compound	space group	system	functional	remark	energy of substitution [eV]
In8P4As3Sb	Cm	Hg substituting for In (site 7 of 8), 1 in 16	HSE06	doubtful: it includes the strain energy of another functional's geometry	1.31
orthorhombic lanthanum orthotantalate	-	Ta-site Gd (Gd_Ta), 1 in 4	PBEsol	-	3.17
AgZnGa	P3m1, trigonal	Ga-site Al (Al_Ga), 1 in 9	r2SCAN	-	-0.09
Y3SeS2	P-3m1, trigonal	Y-site La (La_Y) (next to 6 S), 1 in 12	PET-OMat-S (machine-learned potential)	-	-0.22
TiSi2 (titanium disilicide)	P3212, trigonal	Si-site Zn (Zn_Si), 1 in 18	LDA	doubtful: it includes the strain energy of another functional's geometry	1.44
Au7Al5	C2/m	Tl substituting for Al (12-fold site), 1 in 15	r2SCAN	-	1.46
Hf10VSnSb4	C2	Ta substituting for Hf (6-fold site), 1 in 20	HSE06	-	0.36
cubic potassium metatantalate	-	K-site Mg (Mg_K), 1 in 8	LDA	doubtful: it includes the strain energy of another functional's geometry	1.40
Ag2ZnI4	Pmn21	Hg substituting for Zn, 1 in 4	HSE06	-	0.99
HfZrTiPd4As4	Pm	Y substituting for Zr, 1 in 4	PBEsol	-	-0.17
stannite Cu2HgSiTe4	I-42m, tetragonal	Si-site Zn (Zn_Si), 1 in 4	PBEsol	-	-0.22
Sr2NiSi3	Pmm2, orthorhombic	Ni-site Cu (Cu_Ni), 1 in 4	MACE-MPA-0 (machine-learned potential)	-	0.18